Computed values

- HfZrO4 (space group No. 7), Al_Hf-Ta_Hf complex, polar orthorhombic phase, Hf and Zr in alternate (001) planes, charge -1, spin 1/2, about C1 symmetry, nucleus: Hf with 7 O at 2.04 to 2.26 Å, 3.78 Å from the atom with the most spin: r²SCAN on HSE06 geometries (remark: hardly checked against measurements for such a metal; the isotropic part lacks core polarization) Hf-177 isotropic HFCC 2.18 MHz, axial part (A∥ − A_iso)/2 of the ¹⁷⁷Hf hyperfine tensor 0.41 MHz
- baddeleyite-type HfO2, Ca_Hf-W_Hf complex, charge +1, spin 1/2, about C1 symmetry, nucleus: Hf with 7 O at 2.05 to 2.26 Å, 3.78 Å from the atom with the most spin: PBEsol on HSE06 geometries (remark: this charge is never the stable one; the isotropic part lacks core polarization) Hf-177 isotropic HFCC -4.31 MHz, axial part (A∥ − A_iso)/2 of the ¹⁷⁷Hf hyperfine tensor 0.02 MHz